crystal  symmetry  case  theory  remark  result
interstitial O in amorphous In-Ga-Zn-O with an In:Ga:Zn atomic ratio of 3:2:1  -  site that forms a peroxide in charge state 0, with O–In bond lengths of 2.12 and 2.18 Å for one O and 2.19 and 2.25 Å for the other, E$_F$ at the CBM, referenced to ½O$_2$  r2SCAN  a learned potential made the glass; not checked against measurements, and a related check on crystals missed; a single hole may be bound too weakly; one site in one model; includes a lasting rearrangement of the glass  formation energy of the defect in the -1 charge state 0.20 eV
star-C4 adsorbed on Ru(10-15)  -  star-C4: three bare carbon atoms around a fourth  r2SCAN+rVV10//rev-vdW-DF2  the same calculation in rev-vdW-DF2 missed its lab check  formation energy relative to CH$_4$(g) and H$_2$(g) 6.58 eV
Ni_Ta in TaSi$_2$(10-12) (Si-terminated, site depth 0.8 Å)  -  -  BEEF-vdW on rescaled rev-vdW-DF2 geometries  the same calculation in rev-vdW-DF2 missed its lab check on pure metals  substitution energy E$_{sub}$ (Ni from FM bulk Ni, Ta to bulk Ta) 0.71 eV; energy of the impurity at this site relative to the same kind of site 4.2 Å deep (negative means more stable here) -1.65 eV
gas-phase dissociative ionization e⁻ + AlH2(iBu) → AlH(iBu)⁺ + H + 2 e⁻  -  -  PBE0-D3(BJ)//ωB97X-D3(BJ)  not checked against measurements  thermochemical threshold E$_{th}$(0 K) 9.53 eV
reaction AsOBr$_2$(g) + e⁻ → AsOBr⁻(g) + Br(g)  -  -  r2SCAN-D4//ωB97X-D3(BJ)  not checked against measurements  thermochemical threshold E$_{th}$(0 K) -0.77 eV
amorphous In-Ga-Zn oxide (In:Ga:Zn = 1:3:6)  -  O atom (bonded to 2 In and 2 Zn; 3.97 Å from the defect) at an O vacancy (charge 0; the missing O was bonded to 1 Ga and 3 Zn; nearest metals Zn at 1.5 Å, Ga at 1.5 Å, Zn at 2.0 Å, Zn at 2.3 Å and Zn at 3.4 Å)  r2SCAN  such values missed their lab check; a learned potential made the glass  oxygen-17 quadrupolar coupling C_Q -2.48 MHz; η$_Q$ 0.71
vacuum-separated Hf$_{0.5}$Zr$_{0.5}$O$_2$ (110) slab containing 5 cation layers and constructed from the monoclinic structure (space group P21/c)  -  layered order with Hf and Zr each on every other plane, no surface passivation  HSE06 on r2SCAN+rVV10 geometries  not checked against measurements; the k-mesh can miss a band edge  ionization energy of the surface with the higher vacuum level 6.39 eV; ionization energy of the surface with the lower vacuum level 6.30 eV; electron affinity E$_{ea}$ of the termination with the higher vacuum energy 1.62 eV; lower-vacuum-level-side electron affinity 1.53 eV; computed bandgap (counting any surface states) 4.77 eV
(111) surface of iridium with one adatom  -  added Ir atom (originally bonded to 3 Ir) carrying 2 Cl and 1 PMe3, surface area of 1.59 nm² per cell  r2SCAN+rVV10  a state may be metastable  QTAIM charge of the Ir atom 0.14 e; total Bader charge of the ligands -0.45 e; outward displacement Δz of the iridium atom -0.08 Å; minimum Ir-surface bond length 2.48 Å; number of unbroken bonds between the Ir atom and the surface 3
short-circuited metal-ferroelectric-metal capacitor of P4mm PbZr$_{0.5}$Ti$_{0.5}$O$_3$(001) with SrO-terminated SrRuO$_3$(001) as the metal  -  17 cation planes thick, ending in (Zr,Ti)O2, ordered alloy, cubic perovskite SrRuO3 strained to fit the film, abrupt single-domain model  r2SCAN+rVV10  not checked against measurements  minor principal strain imposed on the electrode to fit the film (positive in tension) 1.7 %; higher principal epitaxial strain of the electrode on the film (tensile positive) 1.7 %
substitutional F on the S site in freestanding 1T-PtS$_2$ monolayer  -  -  r2SCAN+rVV10  such values missed their lab check  (0/+) defect level above the top of the valence band 0.88 eV; (0/+) defect level below the bottom of the conduction band 1.18 eV; absolute (+1/0) transition level (vacuum level = 0) -5.80 eV; (−/0) defect level above the top of the valence band 1.98 eV; (−/0) defect level below the bottom of the conduction band 0.08 eV; absolute (0/-1) transition level (vacuum level = 0) -4.70 eV
BN  F-43m  interstitial Al  DD-RSH-CAM  a lower state may be missing; the guest may have taken a host atom's site; not converged with the cell's size; this method missed its lab check  (−/0) defect level above the top of the valence band 5.26 eV; (−/0) defect level below the bottom of the conduction band 1.28 eV
(111) surface of SrF$_2$  -  reaction Sr* + 2 F* + C2H6(g) → Sr vacancy + SrF(C2H5)(g) + HF(g) at a top Sr atom (originally bonded to 7 F), surface area of 1.29 nm² per cell  ωB97M-V//r2SCAN+rVV10  r2SCAN+rVV10 missed its lab check on which materials etch  net reaction energy per atom removed 9.75 eV
amorphous mixed oxide of indium, gallium and zinc in the atomic proportions 1:2:1  -  Ga atom (neighbours O at 1.80, 1.82 and 1.86 Å; nearest metal Ga at 2.83 Å; 1.83 Å from the defect) at an O vacancy (charge +1; the missing O was bonded to 3 Ga; nearest metals Ga at 1.8 Å, Ga at 1.8 Å, Ga at 2.4 Å, Ga at 3.3 Å and Zn at 3.4 Å)  HSE06 on r2SCAN geometries  a learned potential made the glass; this form is never the stable one in HSE06  s contribution to the local spin moment in the PAW sphere 0.028 electrons; spin-up minus spin-down p occupancy of the atom's PAW sphere 0.060 electrons; spin-up minus spin-down d occupation in the atom's PAW sphere 0.018 electrons
monoclinic hafnium oxide  -  complex formed by a Nb atom occupying a Hf lattice site and an O vacancy defect, on O bonded to 3 Hf at 2.08 Å on average, magnetization 1 μB per cell at charge +2 and 0 μB per cell at charge +1  DD-r2SCAN  a lower electronic state was found; such barriers missed their lab check, and real ones can be far lower  height of the crossing point above the initial-state minimum in the configuration coordinate diagram, electron capture at q = +2 0.59 eV; Marcus-theory energy barrier to electron capture, initial charge +2 0.53 eV
amorphous mixed oxide of indium, gallium and zinc in the atomic proportions 5:1:3  -  Zn atom (neighbours O at 1.88, 1.90 and 1.90 Å; nearest metal Zn at 2.90 Å; 2.54 Å from the defect) at an O vacancy (charge +2; the missing O was bonded to 2 In and 2 Zn; nearest metals In at 2.4 Å, Zn at 2.5 Å, Zn at 2.5 Å, In at 2.7 Å and Zn at 3.0 Å)  r2SCAN  not checked against measurements; a learned potential made the glass; without the cell's charged background, about 0.2 eV higher per unit of positive charge; with the core hole its sign may differ  initial-state contribution to the Zn 1s binding energy shift from the average over Zn atoms in the defect-free film 0.88 eV; initial-state Zn 1s core-level binding energy shift relative to the same atom in the defect-free structure 1.28 eV
layered hexagonal (held flat) AlN with In on 8.33% of the cation sites  -  clamped to the wurtzite phase's (0001) plane at -3% biaxial strain, one quasi-random Al44In4N48 cell  r2SCAN+rVV10  not checked against measurements  film energy relative to the wurtzite-type film 731.4 meV per formula unit